DFT results

- GeIrO4 in Cmmm: r2SCAN average partial charge on germanium by Bader partitioning 2.53 e, average partial charge on iridium by Bader partitioning 1.87 e, average partial charge on oxygen by Bader partitioning -1.10 e